Simulation summary

We ran r2SCAN+U on Ni₃CoMnGeO₈ (No. 160) and found that its average volume per atom is 10 Å3/atom. When the magnesium chromium carbide Mg₂Cr₅C₃ (No. 11) is calculated with r2SCAN meta-GGA, the calculated density is 4.85 g/cc, the energy relative to the most stable decomposition products is 70 meV per atom, the E_coh per atom is 4.30 eV/atom and the electronic density of states at the Fermi level N(EF) is 0.46 per eV per atom. When the lanthanum niobium sulfide LaNbS₄ (No. 2) is calculated with r2SCAN+rVV10, the theoretical band gap is 0.0 eV. When NaBrO₃ (No. 161) is calculated with r2SCAN meta-GGA, the calculated density is 3.41 g/cc, the energy relative to the most stable decomposition products is 145 meV per atom and the E_coh per atom is 2.78 eV/atom. As measured, NaBrO3 (cubic, P213) has a density of 3.34 g/cm³. We ran r2SCAN meta-GGA on the calcium yttrium iron phosphide Ca₂YFe₆P₆ (No. 139) and found that its average volume per atom is 14 Å3/atom. We ran r2SCAN meta-GGA on the lead chloride PbCl₂ (No. 225) and found that its net spin moment is 0.0 μB/atom. We ran r2SCAN meta-GGA on the tantalum boride Ta₂B (No. 140) and found that its incompressibility is 261 GPa. We ran HSE06 hybrid DFT on Sr2MgIrO6 (I4/m) and found that its largest atom-resolved magnetic moment is 1.22 Bohr magnetons, its saturation magnetization is 0.00 T and its energy gain of the FM state over the most stable alternative spin configuration is -48 meV per magnetic atom. We ran r2SCAN meta-GGA on SrCuSF (No. 129) and found that its calculated density is 5.01 g/cc, its energy relative to the most stable decomposition products is -17 meV per atom and its E_coh per atom is 4.69 eV/atom. When Ba2IrO5 (Pnma) is calculated with r2SCAN meta-GGA, the E(lowest non-altermagnetic order) − E(lowest altermagnetic order) is -54.5 meV per magnetic atom. When the aluminum germanide Al₄Ge₃ (No. 38) is calculated with r2SCAN meta-GGA, the ΔEf is 0.0 eV/atom. When GeSb₄Se₄ (No. 164) is calculated with r2SCAN+rVV10, the elastic shear modulus is 20 GPa and the Young's modulus E is 50 GPa. We ran r2SCAN meta-GGA on alpha-quartz SiO₂ (No. 152) and found that its net spin moment is 0.0 μB/atom. We ran HSE06 hybrid DFT on ordered In₀.₅Al₀.₅F₂ (No. 127) and found that its theoretical band gap is 3.7 eV. We ran r2SCAN meta-GGA on Li3YCo2Zr2N6 (Cm) (remark: not an altermagnet) and found that its maximum spin polarization of the current over all directions is 0.00 %, its maximum altermagnetic splitting ΔE_max is 0.00 eV and its mean altermagnetic spin-splitting energy ⟨ΔE⟩ is 0.000 eV. We ran r2SCAN meta-GGA on the indium boride In₄B (No. 12) and found that its average volume per atom is 23 Å3/atom. When the (21-30) surface of Li₅SbSe (No. 194) is calculated with r2SCAN meta-GGA, the E_surf is 0.4 J/m^2. We ran r2SCAN meta-GGA on the zirconium silicide ZrSi₃ (No. 51) and found that its calculated density is 4.08 g/cc, its energy relative to the most stable decomposition products is 301 meV per atom, its E_coh per atom is 5.12 eV/atom and its electronic density of states at the Fermi level N(EF) is 0.28 per eV per atom. When the (21-31) surface of AsF₅ (No. 155) is calculated with r2SCAN+rVV10, the E_surf is 0.1 J/m^2. We ran r2SCAN+rVV10 on NiTiB₆N₆F₆ (No. 147) and found that its average volume per atom is 10 Å3/atom. We ran r2SCAN meta-GGA on the hafnium tungsten nitride Hf₃WN₆ (No. 36) and found that its theoretical direct gap Eg^dir is 2.34 eV. When the nickel vanadium oxide NiV₂O₄ (No. 74) is calculated with r2SCAN+U, the net spin moment is 0.3 μB/atom. When the nickel silver arsenide Ni₃AgAs₃ (No. 6) is calculated with r2SCAN+rVV10, the calculated density is 8.26 g/cc, the energy relative to the most stable decomposition products is 49 meV per atom, the E_coh per atom is 4.09 eV/atom and the electronic density of states at the Fermi level N(EF) is 0.44 per eV per atom. We ran r2SCAN meta-GGA on RbCl4F5 (I4/m) and found that its calculated density is 2.45 g/cc, its energy relative to the most stable decomposition products is 83 meV per atom and its E_coh per atom is 2.00 eV/atom.